{"compound": "H-covered Si(110) with one adatom bound to each topmost Si", "system": "etch step (*Si)(*SiH)2SiF + HF(g) + HF(g) → (*Si)(*SiH)SiF2 + *SiH2 + HF(g) (HF breaking the Si-Si chain bond, with a second HF as the proton's relay), 1.25 nm² cell", "method": "r2SCAN+rVV10", "remark": "its k-points omit Γ, so the gap may be too wide", "theoretical gap of the thin slab with its surface states (before the step) [eV]": 2.08, "theoretical gap of the thin slab with its surface states (at the transition state) [eV]": 1.81, "theoretical gap of the thin slab with its surface states (after the step, with any gaseous product gone) [eV]": 2.05}
{"compound": "α-cristobalite SiO2(101) with a single-silanol surface concentration of 4.9 × 10¹⁴ cm⁻²", "system": "reaction O-ZrCl3* + H → O-ZrCl2* + HCl (ligand's removal by a hydrogen atom; following O-H* + ZrCl4 → O-ZrCl3* + HCl; the grafted Zr is bonded to one O and one OH of the surface), 1.63 nm² cell", "method": "HSE06-D3(BJ)//r2SCAN+rVV10", "theoretical gap of the thin slab with its surface states (before the step) [eV]": 5.75, "highest occupied level of the slab (before the step, relative to vacuum) [eV]": -8.90, "lowest unoccupied level of the slab (before the step, relative to vacuum) [eV]": -3.15, "theoretical gap of the thin slab with its surface states (at the transition state) [eV]": 2.33, "theoretical gap of the thin slab with its surface states (after the step, with any gaseous product gone) [eV]": 2.52, "highest occupied level of the slab (after the step, with any gaseous product gone, relative to vacuum) [eV]": -4.94}
{"compound": "amorphous Si3N4 with 4.3 NH2 and 4.3 NH per nm²", "system": "etch step (*N)2(*NH)Si(NH2) + HF(g) → (*N)2(*NH)SiF + NH3(g) (HF replacing NH2, with a neighbouring group of the surface as the proton's relay), at the Si that starts bonded to N at 1.71, N at 1.71, N at 1.81 and N at 1.85 Å, whose 1.71 Å bond breaks, 1.16 nm² cell", "method": "HSE06-D3(BJ)//r2SCAN+rVV10", "remark": "one patch of a glass that a learned potential made; one site of one small amorphous model; the surface is metastable, as it has a lower form", "theoretical gap of the thin slab with its surface states (before the step) [eV]": 4.34, "highest occupied level of the slab (before the step, relative to vacuum) [eV]": -5.17, "lowest unoccupied level of the slab (before the step, relative to vacuum) [eV]": -0.83}
{"compound": "Si0.5Ge0.5(100)-(2×1), with one Cl on each dimer atom", "system": "etch step (*Ge)(*Si)(*SiCl)GeCl + HCl(g) → (*Ge)(*SiCl)GeCl2 + *SiH (HCl breaking the Ge-Si back bond), at the Ge that starts bonded to Cl at 2.16, Si at 2.41, Si at 2.47 and Ge at 2.44 Å, whose 2.41 Å bond breaks, 1.22 nm² cell", "method": "HSE06-D3(BJ)//r2SCAN+rVV10", "remark": "its k-points omit Γ, so the gap may be too wide; one random arrangement of the alloy", "theoretical gap of the thin slab with its surface states (before the step) [eV]": 1.89, "highest occupied level of the slab (before the step, relative to vacuum) [eV]": -6.56, "lowest unoccupied level of the slab (before the step, relative to vacuum) [eV]": -4.67}